We ran r2SCAN on monoclinic Ge₂SeTe (Cm) (Cm site ordering, fraction of unlike pairs = 56%) and found that its mass density is 5.610 g cm⁻³, its average nearest-neighbor distance ⟨dNN⟩ is 2.661 Å, its cell parameter a is 13.65 Å, its lattice parameter b is 4.060 Å, its c is 11.98 Å and its lattice angle β of the conventional cell is 109.7 deg.

We ran PBE on cubic LiAg₂ (Fd3̄m) and found that its mass density is 6.220 g cm⁻³, its average nearest-neighbor distance ⟨dNN⟩ is 2.918 Å, its cell parameter a is 7.806 Å and its average distance from the Li site to its 16 nearest neighbors is 3.272 Å.

We ran PBE+D3(BJ) on monoclinic Li₂As₃ (C2/m) and found that its mass density is 3.712 g cm⁻³, its average nearest-neighbor distance ⟨dNN⟩ is 2.442 Å, its cell parameter a is 6.139 Å, its lattice parameter b is 16.04 Å, its c is 4.736 Å and its lattice angle β of the conventional cell is 113.7 deg.

When NiPO3 (C2/m) is calculated with rev-vdW-DF2, the mass density is 4.287 g cm⁻³, the average nearest-neighbor distance ⟨dNN⟩ is 1.673 Å, the cell parameter a is 4.895 Å, the lattice parameter b is 8.412 Å, the c is 5.453 Å and the lattice angle β of the conventional cell is 108.2 deg.

When rhombohedral K₂NbBiO₆ (R3) is calculated with PBEsol, the mass density is 4.890 g cm⁻³, the average nearest-neighbor distance ⟨dNN⟩ is 2.137 Å, the cell parameter a is 5.615 Å, the c is 17.76 Å and the average distance from the K site to its 6 nearest neighbors is 2.730 Å.

When MgCuO2 (P4mm) is calculated with rev-vdW-DF2, the mass density is 3.732 g cm⁻³, the average nearest-neighbor distance ⟨dNN⟩ is 1.966 Å, the cell parameter a is 3.905 Å, the c is 10.49 Å and the average distance from the Cu site to its 4 nearest neighbors is 1.971 Å.

We ran PBE on orthorhombic vanadium disilicide (Cmcm) and found that its mass density is 4.505 g cm⁻³, its average nearest-neighbor distance ⟨dNN⟩ is 2.463 Å, its cell parameter a is 3.404 Å, its lattice parameter b is 13.07 Å, its c is 3.550 Å and its average distance from the V site to its 10 nearest neighbors is 2.590 Å. Experiment gives VSi2 (C40, P6222) a density of 4.71 g/cm³ (calculated from X-ray cell).

When HfNiSi4 (R-3m) is calculated with PBE, the mass density is 6.169 g cm⁻³, the average nearest-neighbor distance ⟨dNN⟩ is 2.396 Å, the cell parameter a is 3.701 Å, the c is 23.80 Å and the average distance from the Hf site to its 8 nearest neighbors is 2.757 Å.

We ran PBE on monoclinic Li₅HfP₃ (C2/c) and found that its mass density is 3.202 g cm⁻³, its average nearest-neighbor distance ⟨dNN⟩ is 2.527 Å, its cell parameter a is 13.26 Å, its lattice parameter b is 6.003 Å, its c is 8.416 Å and its lattice angle β of the conventional cell is 108.6 deg.

We ran PBE on orthorhombic SZO (Amm2) and found that its mass density is 5.156 g cm⁻³, its average nearest-neighbor distance ⟨dNN⟩ is 2.168 Å, its cell parameter a is 4.164 Å, its lattice parameter b is 5.889 Å, its c is 5.959 Å and its average distance from the Sr site to its 5 nearest neighbors is 2.743 Å. Experiment gives SrZrO3 (Pnma) a density of 5.48 g/cm³.

We ran PBEsol on rhombohedral Li₄In₂GaSb (R3̄m) and found that its mass density is 5.059 g cm⁻³, its average nearest-neighbor distance ⟨dNN⟩ is 2.812 Å, its cell parameter a is 4.681 Å, its c is 23.29 Å and its average distance from the Sb site to its 8 nearest neighbors is 2.870 Å.

We ran PBEsol on trigonal TaSiC₂ (P3m1) and found that its mass density is 7.943 g cm⁻³, its average nearest-neighbor distance ⟨dNN⟩ is 1.961 Å, its cell parameter a is 3.207 Å, its c is 16.41 Å and its average distance from the Ta site to its 4 nearest neighbors is 2.065 Å.

We ran PBE on cubic HfZr₃S₈ (P4̄3m) and found that its mass density is 4.742 g cm⁻³, its average nearest-neighbor distance ⟨dNN⟩ is 2.549 Å, its cell parameter a is 6.284 Å and its average distance from the S site to its 2 nearest neighbors is 2.625 Å.

When trigonal AuGaO₂ (P3m1) is calculated with PBE+D3(BJ), the mass density is 9.174 g cm⁻³, the average nearest-neighbor distance ⟨dNN⟩ is 1.963 Å, the cell parameter a is 3.108 Å, the c is 6.464 Å and the average distance from the Ga site to its 4 nearest neighbors is 1.904 Å.

We ran PBE on cubic Li₂MgPb (Fm3̄m) and found that its mass density is 5.129 g cm⁻³, its average nearest-neighbor distance ⟨dNN⟩ is 2.955 Å, its cell parameter a is 6.824 Å and its average distance from the Mg site to its 8 nearest neighbors is 2.955 Å. In experiments on it, a = 6.781 Å (Cu2MnAl type).

When tetragonal LLTO (LiLaTi₂O₆) is calculated with r2SCAN, the mass density is 4.825 g cm⁻³, the average nearest-neighbor distance ⟨dNN⟩ is 2.079 Å, the cell parameter a is 3.853 Å, the c is 7.825 Å and the average distance from the Li site to its 12 nearest neighbors is 2.796 Å.